{"compound": "Cl adatom on a bare Mo(110) slab", "system": "adsorbate density 0.89 nm^-2", "method": "rev-vdW-DF2", "shortest adsorbate–surface Cl–Mo distance [angstrom]": 2.49}